Calculated properties

Crystal, Space group, System, Functional, Result
Au2Ba2Sn, Immm, (100) plane strained biaxially by +1.5%, DFT (PBEsol), DOS within ~0.2 eV of E_F 0.354 states/eV per atom; strain energy E_s 2.507 meV per atom; average of the two in-plane principal stresses (tension taken as positive) 0.905 GPa
Hf2N4TiZr, Pmmm, -, DFT-LDA, DOS within ~0.2 eV of E_F 0.363 states/eV per atom